Within HSE03, a 2D slab of Sn2Ge2Se3S5 (remark: doubtful: it includes the strain energy of another functional's geometry) is found to have an E_mix (reference: SnGeSe4 and SnGeS4 sheets of the same type) of -0.271 meV per atom.